Calculated properties

compound	symmetry	case	method	result
HfSiC2	P3m1	-	DFT (PBEsol)	volume 12.9 A^3/atom
NiO	-	sheet	DFT (PBEsol)	average DOS within approximately ±0.4 eV of the Fermi level 0.933 states/eV per atom; spin polarization near E$_F$ -50.13 %; maximum site-projected spin moment 0.916 μB